Computed values

Formula  Space group  Method  Result
monoclinic Ga2Zn3Ag3  No. 12  r²SCAN  real part of the dielectric function at 633 nm -21; absorptive part ε_2 of the complex permittivity for 633 nm light 25
orthorhombic Rh3Ca2P3  No. 71  r²SCAN  elastic modulus c44 57.2 GPa; elastic modulus c55 71.9 GPa; elastic modulus c66 86.4 GPa
CuV2Te2O10  P-1  r²SCAN+U  mean Bader charge on copper atoms 1.34 e; mean Bader charge on vanadium atoms 2.34 e; mean Bader charge on tellurium atoms 2.48 e; mean Bader charge on oxygen atoms -1.10 e
orthorhombic MgSr2As2  No. 72  r²SCAN+rVV10  energy separation ΔE to the next valence band 0.04 eV
hexagonal InNbTaC  No. 187  r²SCAN  Bader volume averaged over Ta sites 14.5 Å^3; Bader volume averaged over Nb sites 14.4 Å^3; Bader volume averaged over In sites 22.5 Å^3; Bader volume averaged over C sites 11.3 Å^3
tetragonal In4LiCl5  No. 87  r²SCAN+rVV10  formation energy from the elements -1.20 eV/atom
tetragonal Ga5PtIr4  No. 123  r²SCAN  number of electrons in occupied 4p states per Ga atom 2.1; centre of gravity of the occupied Ga 4p states with respect to the Fermi energy -5.33 eV
tetragonal Ga2Mn6C  No. 123  r²SCAN  B_0 100 GPa
tetragonal Pt4MgSc5  No. 123  r²SCAN  average volume per atom 18.6 Å3/atom
Nd3Ir  Pnma  r²SCAN  Bader volume averaged over Nd sites 28.2 Å^3; Bader volume averaged over Ir sites 34.9 Å^3
monoclinic Tl3Rb2Br5  No. 12  r²SCAN+rVV10 shifted to the HSE06 gap  energy at which direct absorption first reaches 1 per micrometre 3.55 eV; computed blueshift of the absorption onset from the bandgap 0.20 eV; energy at which direct absorption first reaches 10 per micrometre 4.22 eV; optical absorption coefficient for vertical transitions at a wavelength of 589 nm 0.00 per μm; theoretical maximum power conversion efficiency of a 0.5 μm thick solar cell from direct absorption 1.0 %
monoclinic AcCO  No. 12  r²SCAN  electron m* (∥ a) 0.73 m_e; m_e* along b 5.9 m_e; electron effective mass perpendicular to the ab plane 20 m_e
YSc2N  R-3m  r²SCAN  partial DOS of Y 4d states at E_F per eV and Y atom 0.90; partial DOS of Sc 3d states at E_F per eV and Sc atom 0.91; partial DOS of N 2p states at E_F per eV and N atom 0.035
C10H10Cl2N2OS  P-1  r²SCAN+rVV10  number of electrons in occupied 2p states per C atom 2.7; DOS-weighted average of E − E_VBM over occupied C 2p states -5.39 eV; number of electrons in occupied 1s states per H atom 0.6; DOS-weighted average of E − E_VBM over occupied H 1s states -6.32 eV; number of electrons in occupied 2p states per O atom 4.6; DOS-weighted average of E − E_VBM over occupied O 2p states -4.07 eV
Ca2RuIr3Ge4  P-4m2  r²SCAN  computed band gap 0.00 eV
monoclinic Cu2CoLa4  No. 12  r²SCAN  elastic modulus c46 1.7 GPa